Calculated properties

gaseous Se(SiH3)2 (name: bis(silyl)selenium) was studied in binary-encounter-Bethe (BEB) theory on G0W0 levels//ωB97X-D3(BJ) (remark: not checked against measurements), where its total cross section for ionization by electron impact at 10 eV equals 0.168 Å², its total cross section for ionization by electron impact at 12 eV equals 0.837 Å², its total cross section for ionization by electron impact at 15 eV equals 2.98 Å², its total cross section for ionization by electron impact at 20 eV equals 6.62 Å², its total cross section for ionization by electron impact at 30 eV equals 11.2 Å² and its total cross section for ionization by electron impact at 50 eV equals 13.7 Å².
Within rev-vdW-DF2, NH2NH adsorbed on Ru(0001) precovered with 1.3 cod per nm² (1.59 nm² cell, cod: 1,5-cyclooctadiene) (remark: this method missed its lab check on clean surfaces) is found to have a formation energy with NH₃(g) and H₂(g) as reference states of 0.38 eV.
Within RPBE ΔSCF on r²SCAN+rVV10 geometries, an N atom (bonded to 2 H and C, and to Ir of the surface; donating 2 H bonds to O) of intact adsorbed tBuNH2 on 0.25 ML O(fcc)/Ir(111)-(2×2) (coverage 0.98 per nm²) (remark: not checked against measurements) is found to have a core-level N 1s binding-energy shift (relative to N bonded to 2 H and C in gaseous tBuNH2, after adding the adsorbate-free surface's work function) of 0.32 eV.
Within CCSD(T)//ωB97X-D3(BJ), the vapor-phase ligand metathesis of Al(CH₃)₂Cl with BBr₃ giving Al(CH₃)BrCl and BBr₂CH₃ (remark: not checked against measurements; its basis overbinds saddles with such heavy atoms, so the barrier is probably too low) is found to have an activation enthalpy ΔH‡ at 298 K for the singlet pathway from isolated reactants of 11.6 kJ/mol.
Within LAK on r²SCAN geometries, a Ga atom (bonded to 4 O; 2.45 Å from the defect) at interstitial H (charge +1; as a hydroxyl; nearest metals Ga at 2.5 Å, Ga at 2.5 Å, In at 2.8 Å, In at 2.8 Å and Ga at 3.2 Å) in am-InGaZnO₄ (remark: such values missed their lab check; a learned potential made the glass; includes a lasting rearrangement of the glass) is found to have a nuclear quadrupole coupling constant C_Q of ⁷¹Ga of -25.2 MHz.
H interstitial in 4:1:1 (In:Ga:Sn) amorphous In-Ga-Sn oxide (mean over sites) was studied in r²SCAN (remark: a learned potential made the glass; not checked against measurements; the RPA puts such levels lower in energy), where its E_c − E(+1/-1) (q = -1: hydride only) equals -1.51 eV.
Within PBEsol on r²SCAN geometries, Cd migration by the vacancy mechanism in TaSi2 (P6222) (on Si's site, paired with a vacancy of Si) (remark: not checked against measurements; activation energies built on it missed their lab check) is found to have an E_m in the (001) plane of 0.96 eV, an upper limit on the migration energy for diffusion in all three dimensions of 1.01 eV and a maximum saddle-point energy of the dopant-moving jumps, with the lowest dopant–vacancy pair as zero of 0.89 eV.
Within harmonic transition-state theory on optB88-vdW//rev-vdW-DF2, MoOCl₄* → MoOCl₃* + Cl* on Mo(321) precovered with 16.2 B/nm² (1.11 nm² cell) (remark: the same calculation in rev-vdW-DF2 missed its lab check on clean surfaces' barriers; it may split as it lands; the search may have missed a lower arrangement of the layer; may be too fast, as any rise to the separated fragments isn't counted) is found to have a 200 °C forward rate constant, log10(k/s⁻¹) of 12.5, a 300 °C forward rate constant, log10(k/s⁻¹) of 12.5 and a 400 °C forward rate constant, log10(k/s⁻¹) of 12.5.
Within RPBE, adsorbed Mg cluster of size n = 4 on Co(0001) (lowest heaped or upright form) is found to have a shortest intracluster Mg–Mg distance of 3.07 Å, a shortest interatomic distance to Co in the surface of 2.52 Å, a Q_Bader of the cluster of 2.57 e, a Hirshfeld-partitioned net spin moment on the supported cluster of 0.6 Bohr magnetons and an energy to detach the cluster from the support with its shape held frozen (positive if bound) of 4.30 eV.
The reaction Si-N + CH3OH → Si-OCH3 + H-N of one molecule with one Si-N bond in SiBCN glass (H atomic fraction 8%, model stoichiometry Si₂₈B₂₄N₅₄C₈H₁₀) (at one 1.75 Å bond picked as typical, with the attacked Si bonded to 4 N, and the leaving N to 3 Si at angles of 99° and 125° to the bond) was studied in rev-vdW-DF2 on r²SCAN+rVV10 geometries (remark: not checked against measurements; the glass is a bond-switching model; this glass's gap and easiest reactions may be those of defects), where its encounter complex energy relative to the infinitely separated molecule and glass equals -0.94 eV.
Within r²SCAN+rVV10 with HSE06 band edges, an arsenic interstitial in rhombohedral Bi₃SbTe₆ (R3̄m) (an ordered alloy, in the growth that favours it most, with chemical potentials relative to the elements of 0 eV for As) (remark: a lower state may be missing; not checked against measurements) is found to have an energy of formation for net charge +3 with the electron chemical potential at the VBM of 0.69 eV, an energy of formation for net charge +2 with the electron chemical potential at the VBM of 1.28 eV, an energy of formation for net charge +1 with the electron chemical potential at the VBM of 1.49 eV, an energy of formation for net charge 0 with the electron chemical potential at the VBM of 1.98 eV, an energy of formation for net charge -1 with the electron chemical potential at the VBM of 2.37 eV and an energy of formation for net charge -3 with the electron chemical potential at the VBM of 4.32 eV.
The complex formed by substitutional magnesium on the aluminum site and substitutional zirconium on the aluminum site in w-aluminium nitride (charge +1, spin 1/2, about Cs symmetry, nucleus: Al with 4 N at 1.87 to 1.91 Å, 1.91 Å from the atom with the most spin, mean of 2 alike) was studied in r²SCAN on HSE06 geometries, where its ²⁷Al C_Q equals 5.25 MHz and its N↑ − N↓ in the atom's Voronoi cell equals -0.004 electrons.